Computed values

| crystal | space group | method | phonon contribution to the Helmholtz free energy (T = 50 K) [meV atom⁻¹] | phonon contribution to the Helmholtz free energy (T = 100 K) [meV atom⁻¹] | phonon contribution to the Helmholtz free energy (T = 200 K) [meV atom⁻¹] | phonon contribution to the Helmholtz free energy (T = 298 K) [meV atom⁻¹] | phonon contribution to the Helmholtz free energy (T = 600 K) [meV atom⁻¹] | phonon contribution to the Helmholtz free energy (T = 1000 K) [meV atom⁻¹] |
|---|---|---|---|---|---|---|---|---|
| Na2PtSe2 | Cmc21 | r²SCAN | 25 | 20 | -3 | -38 | -187 | -444 |
| Ag2BeSiSe4 | I-4 | r²SCAN | 35 | 29 | 7 | -25 | -166 | -410 |
| Ba2PdZrO6 | Fm-3m | r²SCAN | 57 | 55 | 44 | 25 | -72 | -257 |
| Ca2GeBr6 | P-31m | r2SCAN+rVV10 | 20 | 13 | -15 | -55 | -221 | -501 |
| Mg5Ni3O8 | R-3m | r2SCAN+U | 69 | 69 | 64 | 51 | -22 | -174 |
| orthorhombic CaVO3 | Pnma | r2SCAN+U | 65 | 64 | 56 | 41 | -43 | -209 |
| RbV(SO4)2 | R-3 | r2SCAN+U | 90 | 88 | 78 | 62 | -20 | -179 |
| NbMnSi | P-62m | r²SCAN | 47 | 45 | 34 | 14 | -88 | -282 |